Q: What does DFT (PBEsol) give for SrPd4In6 (space group I-42m)?
A: The ΔH<sub>f</sub> is -0.5 eV atom⁻¹.